DFT results

Task: estimate the DFT-HSE06 result for Y2C3N6 (C2/m) (-4.5% biaxial strain in the (001) plane).
Answer: longest distance from C to its first shell of neighbours 1.238 Å and strain normal to the (001) plane 1.713 %

Task: estimate the DFT-r2SCAN result for Al4CO4 (Cmc21) (+0.5% biaxial strain in the (001) plane).
Answer: longest distance from C to its first shell of neighbours 1.959 Å and strain normal to the (001) plane -0.429 %

Task: estimate the DFT-r2SCAN result for Co2C (Pnnm) (+2.4% uniaxial strain along [100]).
Answer: longest distance from C to its first shell of neighbours 1.893 Å and mean transverse strain -0.803 %

Q: What does DFT-r2SCAN give for W3VCN (Imm2) (-3% biaxial strain in the (010) plane)?
A: The longest distance from C to its first shell of neighbours is 2.158 Å and the strain normal to the (010) plane is 1.361 %.

Task: estimate the DFT-r2SCAN result for Mo6B3C (Amm2) (-1.5% biaxial strain in the (001) plane).
Answer: longest distance from C to its first shell of neighbours 2.385 Å